First-principles data

We ran SevenNet-l3i5 (machine-learned potential) on SrLaCo2O5 [P4/mmm] and found that its mean atomic volume is 13.2 A^3/atom.
We ran DD-r²SCANH on an Ag substitutional on Pb (site 2 of 3) in Pb3TiO5 [P21] (x_Ag = 16.7%) and found that its theoretical ε(lowest unoccupied) − ε(highest occupied) is 0.000 eV.
When Sc substituting for Cu (site 2 of 2) in Cu3SbS4 [Pmn21] (1 in 12) is calculated with r²SCAN+SOC, the electronic density of states near the Fermi level (within about 0.4 eV) is 0.303 states/eV per atom.
We ran r²SCAN on Co2PdSi2(100) [P4/mbm] (9.9 Å thin film) (remark: doubtful: the cells may be in different spin or electronic states, so their differences needn't come from the stated change) and found that its electronic density of states near the Fermi level (within about 0.2 eV) is 0.650 states/eV per atom.
When an Al substitutional on Hg in Ag2HgSiSe2Te2 [C2] (sublattice concentration 1/4) is calculated with HSE, the theoretical maximum gap around the Fermi energy is 0.476 eV and the theoretical ε(lowest unoccupied) − ε(highest occupied) is 0.000 eV.
We ran PET-OMat-S (machine-learned potential) on an Ag substitutional on Pd (next to 6 Cu and 8 Pd) in Pd7Cu4Ga [P-3m1] (sublattice concentration 1/21) and found that its substitution energy E_sub is 0.08 eV.
When ScHfCoZn [P4mm] is calculated with GGA-PBEsol, the mean atomic volume is 16.3 A^3/atom.
We ran r²SCAN on Ba3Sr3As4P2 [P-62m] and found that its length of lattice vector a is 8.413 angstrom and its lattice parameter c is 6.419 angstrom.
We ran vdW-DF-cx on Cs substituting for Ba in BaMgSiS4 [P21/m] (1 in 4) (remark: doubtful: it includes the strain energy of another functional's geometry) and found that its substitution energy E_sub is 2.78 eV.
When In substituting for Hf in BaHfN2 [P4/nmm] (1 in 8) is calculated with r²SCAN+rVV10 (remark: doubtful: the moment doesn't fit the electron count, so bands are partly filled on this k-mesh), the total magnetic moment per cell is 0.704 μ_B and the highest spin magnetic moment among all atomic sites is 0.204 μ_B.
We ran HISS on Sc2Ti2Sn2O(100) [I4/mmm] (8.2 Å thin film) and found that its theoretical Eg is 0.00 eV.
We ran optB88-vdW on a neutral Ca-site vacancy (16-fold site) in Ca3Pt7Cu2 [C2/m] (36 atoms per supercell) and found that its electronic density of states near the Fermi level (within about 0.4 eV) is 0.510 states/eV per atom.
When a Cu substitutional on Zn (site 1 of 3) in MgZnSSe [Cm] (sublattice concentration 1/9) is calculated with GGA-PBEsol, the substitution energy E_sub is 1.73 eV.
When Ba2LaAcO4I2 [Amm2] is calculated with r²SCAN, the calculated density is 5.952 g/cm3, the mean distance to the closest neighbouring atom is 2.689 angstrom, the length of lattice vector a is 6.108 angstrom, the length of lattice vector b is 6.107 angstrom, the lattice parameter c is 14.34 angstrom and the average distance from Ac to its 4 nearest neighbors is 2.421 angstrom.
When potassium trifluorostannate(II) [R-3] is calculated with SevenNet-0 (machine-learned potential) (remark: without LO-TO splitting), the maximum zone-center phonon frequency (no LO-TO splitting) is 386 cm^-1.
When a Sn substitutional on Ga (next to 1 As and 3 P) in InGa3P3As [Amm2] (sublattice concentration 1/12) is calculated with r²SCAN, the length of lattice vector a is 3.999 angstrom, the length of lattice vector b is 8.031 angstrom, the lattice parameter c is 11.32 angstrom, the mean dopant–neighbour distance over the 4 closest atoms is 2.588 angstrom and the ΔV_atom/V_atom is 2.374 %.
We ran GGA-PBEsol on Y5NiAu4(101) [P4/mmm] (3.4 Å thin film) and found that its theoretical Eg is 0.00 eV.
When a neutral Pt-on-Si antisite (site 1 of 3) in La2Pt3AuSi4 [P-4m2] (30-atom cell) is calculated with vdW-DF3-opt1, the electronic density of states near the Fermi level (within about 0.4 eV) is 0.509 states/eV per atom.
When the (010) surface of Ag2H2F5 [Immm] (9.6 Å film) is calculated with HSE (remark: doubtful), the work function is 7.93 eV.
We ran evGW0@r²SCAN on SrCaSi [F-43m] and found that its theoretical min. direct gap is 1.161 eV.
We ran HSEsol on a 2D sheet of SnH2F2 [P21] (1 ML) and found that its electron affinity χ is 1.49 eV.
When a La substitutional on Y in BaYF5 [C2/c] (sublattice concentration 1/4) is calculated with r²SCAN, the theoretical maximum gap around the Fermi energy is 7.561 eV and the theoretical ε(lowest unoccupied) − ε(highest occupied) is 7.561 eV.
We ran r²SCAN+SOC on L12 TiRh3(111) (8.8 Å thin film) and found that its work function is 4.70 eV.
We ran TM on the (100) surface of NaCa3Bi2H [Immm] (11.5 Å film) and found that its work function is 3.36 eV.